Computed values

With r²SCAN + spin-orbit coupling, we obtain for tetragonal Nb2Ni9Pd (P4/mmm) a magnetocrystalline anisotropy constant of 0.14 MJ/m³ and a magnetic anisotropy ΔE of 0.12 meV per magnetic atom.